Simulation summary

At the PET-MAD-S 1.6 (machine-learned potential) level, Y6MoSb2 (P-62m, No. 189) shows an average volume per atom of 28 Å³ per atom.
According to PBEsol, MnNiZn4Cd2 (P4/mmm) has an average volume per atom of 14 Å³ per atom.
According to r2SCAN+rVV10, W2TlInO2Br8 (P-1) has an average volume per atom of 26 Å³ per atom.
At the PET-OMat-S (machine-learned potential) level, Ca2W2N5 (C2/m, No. 12) shows an average volume per atom of 15 Å³ per atom.
At the PBEsol level, Sc3Rh2In3 (P-62m) shows an average volume per atom of 19 Å³ per atom.
According to WC, Al6AsP5 (R3, No. 146) has an average volume per atom of 21 Å³ per atom.
According to r²SCAN, scheelite-type BaWO4 has an average volume per atom of 17 Å³ per atom.
According to HSE06, LiScTe2 (Pnnm, No. 58) has an average volume per atom of 25 Å³ per atom.
According to PBEsol, ThNiAl (P-62m) has an average volume per atom of 19 Å³ per atom.
According to LDA, Rb2ScAgF6 (R-3, No. 148) has an average volume per atom of 16 Å³ per atom.
At the PBEsol level, IrB (Pnma, No. 62) shows an average volume per atom of 11 Å³ per atom.
At the rev-vdW-DF2 level, Pd5SnSe2 (I4/mmm, No. 139) shows an average volume per atom of 18 Å³ per atom.
At the r²SCAN level, Hf4Ti2SiGe3 (Amm2, No. 38) shows an average volume per atom of 18 Å³ per atom.
According to SOGGA, Nb5VNi2 (P-4m2, No. 115) has an average volume per atom of 15 Å³ per atom.
According to PBEsol, Hf2NiP (P21/m, No. 11) has an average volume per atom of 16 Å³ per atom.
At the r2SCAN+D3(BJ)-ATM level, NbGa (I41/amd, No. 141) shows an average volume per atom of 16 Å³ per atom.